Calculated properties

Formula; System; Theory; Remark; ¹⁷O QCC (C_Q) [MHz]
amorphous InGaZnO4 (cooled at 270 K/ps); "O atom (bonded to 4 In; to 3 In without the defect; 3.07 Å from the defect) at an O vacancy holding one H (charge +1; as H on metal; the missing O was bonded to 1 In, 1 Ga and 2 Zn; nearest metals Zn at 1.6 Å, In at 2.2 Å, Zn at 2.6 Å, Ga at 3.1 Å and In at 3.4 Å)"; LAK on r2SCAN geometries; "such values missed their lab check; a learned potential made the glass; includes a lasting rearrangement of the glass"; 2.85